Formula, Symmetry, Case, Theory, Remark, Result
cristobalite-like GeSe2, I-42d, point defect H_i, hybrid DFT (HSE06), not checked against measurements, most positive thermodynamically stable charge state 1 e; lower end of the stable charge-state range -1 e
amorphous SiO2 with 4.1 OH/nm², -, "reaction O-H* + MoO2Cl2 → O-MoO2Cl* + HCl at a full inhibitor layer of bis(dimethylamino)dimethylsilane (bound by SiMe2(NMe2)2 + H* → SiC4H12N* + C2H7N; 2.1 per nm²), 1.45 nm² supercell, gas pressure 10 Pa", transition-state theory on rev-vdW-DF2//r²SCAN+rVV10, not checked against measurements; one patch of a glass that a learned potential made; the slab has a lower form; with estimated vibrations, "log10 of the site-normalized net reaction rate in s⁻¹ at 250 °C, with competing channels neglected -2.3; log10 of the site-normalized net reaction rate in s⁻¹ at 400 °C, with competing channels neglected -1.9; log10 of the site-normalized net reaction rate in s⁻¹ at 550 °C, with competing channels neglected -1.6"
bare Co(0001), -, "ordered monolayer of the sulfonic acid C18H38O3S (R-SO3H → RSO3* + ½ H2, R = octadecyl), 4.76 molecules per nm², 1 per cell", rev-vdW-DF2, this kind of calculation missed its lab check; such tilts were far too large, chain tilt θ_t away from the perpendicular to the surface 36 degrees
a free-standing (101) film of 3 cation layers cut from tetragonal (P42/nmc) HfO2, -, "indexed on a 3.6 × 3.6 × 5.2 Å cell, with 4 × (O replaced by 2 F) on each face per 45 Å² cell", PBEsol on r²SCAN+rVV10 geometries, not checked against measurements; it may have no barrier to the lower form; only metastable, "γ_surf (mean of both faces, relative to the crystal and free HF and H2O at 0 K) -0.6 J m-2; relative energy ΔE with the bulk m-phase (P21/c) and isolated HF and H2O at 0 K as reference states -131.9 meV per cation; ΔE_rxn per O exchanged for 2 F (clean-slab reference, HF consumed, H2O formed, negative if favored) -1.259 eV; abs. face-to-face vacuum-level offset 0.00 eV"
non-crystalline InGaZnO4, -, "O atom (bonded to 2 In, 1 Ga and 1 Zn; 2.96 Å from the defect) at an O vacancy holding one H (charge -1; as H on metal; the missing O was bonded to 1 In, 1 Ga and 1 Zn; nearest metals Ga at 1.8 Å, Zn at 2.1 Å, In at 2.6 Å, Zn at 2.7 Å and Zn at 3.3 Å)", DFT (r2SCAN), "such values missed their lab check; a learned potential made the glass; it may ionize in a larger cell; metals trap two of the electrons, and in HSE06 such forms are almost never as stable as charge +1; includes a lasting rearrangement of the glass", nuclear quadrupole coupling constant C_Q of ¹⁷O 3.24 MHz; EFG asymmetry parameter η 0.86
bare TiN(100), -, "bis(ethylcyclopentadienyl)ruthenium adsorbed on a full inhibitor layer of trimethoxy(phenyl)silane (bound by SiPh(OMe)3 → SiC8H11O2* + CH3O*; 1.1 per nm²), less one molecule per cell,, 1.78 nm² cell", transition-state theory on rev-vdW-DF2//r²SCAN+rVV10, not checked against measurements; with estimated vibrations, Arrhenius activation energy of molecular desorption at 250 °C 0.96 eV; log10(k_des/s⁻¹) for molecular desorption at 150 °C 6.7; log10(k_des/s⁻¹) for molecular desorption at 250 °C 9.0; log10(k_des/s⁻¹) for molecular desorption at 350 °C 10.4
PtCl2(CO)2/SiH3N(CH3)2 thermal ALD process for PtSi on Si-terminated PtSi(011) (b < a < c), -, "doses: 10 Pa for 2 s then 100 Pa for 10 s, with 5 s purges", a mean-field microkinetic model on r²SCAN+rVV10//rev-vdW-DF2 (worse than guessing on published processes), "this model missed its lab check; growth from the precursor alone may be false; the model has no sink for the precursor's carbon, so any that stays limits growth; some by-products' volatility is assumed; saturation is unsure, as dense layers rebuild the surface; no growth of PtSi, with solid C favoured; that may be false, as this functional puts deposition too far uphill", net per-cycle Pt growth at 100 °C 0.00 atoms/nm²; net per-cycle Si growth at 100 °C 0.00 atoms/nm²
amorphous In-Ga-Zn oxide (In:Ga:Zn = 1:3:2), -, "Ga atom (neighbours O at 1.84, 1.88, 1.90, 2.09 and 2.10 Å; nearest metal Zn at 3.04 Å; 4.66 Å from the defect) at an O vacancy holding one H (charge 0; as H on metal; the missing O was bonded to 1 In and 2 Ga; nearest metals Ga at 1.6 Å, Ga at 1.9 Å, In at 2.5 Å, Zn at 3.3 Å and In at 3.5 Å)", DFT (r2SCAN), not checked against measurements; a learned potential made the glass; it may ionize in a larger cell; this method's Ga and In couplings were 30 to 70% too small in two measured radicals; the isotropic part lacks core polarization; this form is never the stable one in HSE06, a_iso for ⁶⁹Ga 92.6 MHz; ⁶⁹Ga principal HFCC (smallest in magnitude) 89.6 MHz; principal ⁶⁹Ga HFCC (middle in magnitude) 89.9 MHz; principal ⁶⁹Ga hyperfine coupling constant of largest magnitude 98.3 MHz
S substituting for Cu at the metastable form of the coincidence interface of Al-terminated θ-CuAl2(001) with Ta-terminated WC-type TaN(0001), -, "1.08 nm² of interface per solute atom, surface cell ratio 3:15, relative rotation 15°, residual TaN strain 0.1% / -3.7%", DFT-PBEsol, "not checked against measurements; an idealized interface, with no sites tried inside the TaN; the clean interface may be only metastable", "lowest segregation energy, referenced to a substitutional site in bulk CuAl2 (negative values favour segregation) -1.95 eV"
clean Si(001)-(2×1) under +1.5% biaxial strain, -, "reaction N (adatom) + Si (top layer) → N (top layer) + Si (adatom) (an adatom's exchange into the top layer), surface cell area 2.44 nm²", transition-state theory on RPBE//r²SCAN+rVV10, not checked against measurements; its electronic state is in doubt, log10 of the rate constant in s⁻¹ at 400 °C 5.0; log10 of the rate constant in s⁻¹ at 600 °C 6.9; log10 of the rate constant in s⁻¹ at 800 °C 8.0; log10 of the rate constant in s⁻¹ at 1000 °C 8.8
a Si dangling bond (backed by two Si and one O) near the interface of HfO2/SiO2 on Si(001) (model 2), -, "0.5 Å into the Si from interface 4, the lower (001) face of Si against SiO2, total charge 0, reaction: Si• + H2 → Si-H + H", HSE06 + transition-state theory with a kT/h prefactor, "one path at one site in one model; the released atom ends up bonded, not free; this method missed its lab check", log10 of the forward rate constant (s⁻¹) from the ZPE-corrected barrier at 125 °C 1.8; log10 of the forward rate constant (s⁻¹) from the ZPE-corrected barrier at 400 °C 6.6; decadic logarithm of the ZPVE-corrected rate constant of the reverse reaction in s⁻¹ at 125 °C 0.0; decadic logarithm of the ZPVE-corrected rate constant of the reverse reaction in s⁻¹ at 400 °C 5.5
an isolated pair of neutral P and Rb atoms, -, "lowest electronic state found, head-on collision, by centre-of-mass energy", scalar-relativistic ωB97M-V, not checked against measurements, internuclear separation at closest approach for E = 1000 eV 0.521 angstrom; internuclear separation at closest approach for E = 3000 eV 0.3428 angstrom
β-Si3N4, -, "Mg_Si–H_i complex, charge 0, spin 1/2, about Cs symmetry, nucleus: Si with 4 N at 1.74 Å, 3.3 Å from the atom with the most spin, mean of 2 alike", PBEsol on HSE06 geometries, -, Voronoi atomic spin population ρ 0.001 electrons
"diamond(111), with one H on each top C atom", -, "reaction C-H* + SiMe3(NMe2) → C-SiMe3* + HNMe2 (ligand exchange on a hydrogen-ended surface), 0.88 nm² cell", RPBE//r²SCAN+rVV10, not checked against measurements; a structure isn't fully relaxed, activation barrier from the adsorbed state 4.40 eV; TS energy vs. separated reactants 4.67 eV; reverse activation energy from the adsorbed products 2.36 eV; overall energy barrier including desorption (largest rise from any state to a later one) 4.67 eV
"amorphous Si2N2O surface terminated with 1.7 NH2, 3.4 OH and 3.4 NH groups per nm²", -, "Mo(CO)6 adsorbed, 1.18 nm² surface unit cell", transition-state theory on rev-vdW-DF2//r²SCAN+rVV10, not checked against measurements; one patch of a glass that a learned potential made; the slab has a lower form, log10(k_des/s⁻¹) for molecular desorption at 150 °C 12.4
bulk SiGe (F-43m) in which 3.7% of the silicon sites are occupied by nitrogen (impurity density 8.7×10²⁰ cm⁻³), -, "ordered alloy, neutral dopants in a periodic supercell, undoped r2SCAN lattice parameters, -43m site symmetry", DFT (r2SCAN), not checked against measurements, average bond length around N 2.158 angstrom; displacement of the N atom from its ideal lattice site 0.00 angstrom; average first-shell distance around the replaced atom in the undoped lattice 2.402 angstrom